Formula; Space group; Case; Theory; Result
CsCaSiTe3; P-31m; -; HSE06; "calculated direct band gap 2.73 eV; calculated band gap including spin-orbit coupling 2.44 eV"
tetragonal Li4MgGa2SnO8; P4_32_12, #96; (100) surface; r²SCAN; ionization energy 6.0 eV
triclinic Au2SiS3; P-1, #2; (101) surface; r²SCAN; surface energy γ 0.2 J m⁻²
trigonal Ta7In2C6; P-3m1, #164; -; r²SCAN; "shear modulus 146 GPa; tensile modulus 360 GPa"